Computed values

Within MACE-MPA-0+D3(BJ) (machine-learned potential), La$_3$GaAl$_4$O$_{12}$ (Cm, No. 8) (remark: doubtful: the cell and its end members may not have kept one structure) is found to have a ΔH$_{mix}$ relative to LaAlO$_3$ (P21/m) and GaAlO$_3$ (P21/m) of 34.37 meV/atom.

LaGa$_3$Al$_4$O$_{12}$ (Cm, No. 8) was studied in rMS-RPBEl (remark: doubtful: it includes the strain energy of another functional's geometry), where its ΔH$_{mix}$ relative to LaAlO$_3$ (P21/m) and GaAlO$_3$ (P21/m) equals 77.27 meV/atom.